Computed values

Calculations on an O atom (neighbours Zn at 2.01 Å (which has 5 O), In at 2.08 Å (5 O), In at 2.16 Å (5 O), Ga at 2.16 Å (4 O); 2.57 Å from the defect) at an O vacancy holding one H (charge +1; as H on metal; the missing O was bonded to 1 In, 2 Ga and 1 Zn; nearest metals Ga at 1.9 Å, Zn at 2.1 Å, In at 2.3 Å, Ga at 2.5 Å and Ga at 2.9 Å) in amorphous InGaZnO4 with LAK on r²SCAN geometries (remark: such values missed their lab check; a learned potential made the glass) yield a quadrupole coupling C_Q of ¹⁷O of -1.81 MHz and a field-gradient asymmetry η of 0.24. Calculations on an O atom (bonded to 3 Ga; 2.83 Å from the defect) at an O vacancy holding two H (charge +2; as one H on metal and a hydroxyl; the missing O was bonded to 3 Ga; nearest metals Ga at 2.0 Å, Ga at 2.2 Å, Ga at 2.6 Å, Ga at 3.2 Å and Ga at 3.4 Å) in a-InGaO (In:Ga = 1:5) with LAK on r²SCAN geometries (remark: such values missed their lab check; a learned potential made the glass) yield a quadrupole coupling C_Q of ¹⁷O of 5.32 MHz. Calculations on an O atom (bonded to 3 In and 1 Zn at 1.98 to 2.28 Å) in amorphous InGaZnO_x (In/Ga/Zn molar ratio 3/1/2) (defect-free, melt-quenched sample 6) with DFT (r2SCAN) (remark: such values missed their lab check; a learned potential made the glass) yield a quadrupole coupling C_Q of ¹⁷O of 2.34 MHz and a field-gradient asymmetry η of 0.27. Calculations on an O atom (bonded to 4 In; 3.59 Å from the defect) at interstitial H (charge -1; as H on metal; nearest metals Zn at 1.7 Å, In at 1.8 Å, Zn at 2.7 Å, Zn at 2.8 Å and Zn at 2.8 Å) in a-InZnO (In:Zn = 1:1) with DFT (r2SCAN) (remark: such values missed their lab check; a learned potential made the glass; usually not the lowest form at this charge) yield a quadrupole coupling C_Q of ¹⁷O of 2.56 MHz and a field-gradient asymmetry η of 0.75.